low-density amorphous InGaZnO4 (mass density 5.24 g/cm³) containing an H_i defect, mean over 3 sites with 1 In + 2 Zn around the hydroxyl's O, Fermi level at the conduction band minimum, against ½H2 / HSE06 (remark: a learned potential made the glass; not checked against measurements) / formation energy (charge +1): -0.46 eV
orthorhombic hafnium(IV) oxide (HfO2) (space group Pca2_1), lead-on-hafnium substitution (PbHf) / HSE06 (remark: this charge state isn't settled) / distance from the Pb atom to its nearest neighbour, O (charge +2): 2.06 Å / displacement of the Pb atom from the lattice site (charge +2): 0.14 Å / distance from the Pb atom to its nearest neighbour, O (charge 0): 2.07 Å / displacement of the Pb atom from the lattice site (charge 0): 0.05 Å / distance from the Pb atom to its nearest neighbour, O (charge -2): 2.24 Å / displacement of the Pb atom from the lattice site (charge -2): 0.12 Å